Ruddlesden-Popper Mn2Sr3O7
functional: r²SCAN+U
remark: without LO-TO splitting
highest optical phonon frequency at Γ: 648 cm-1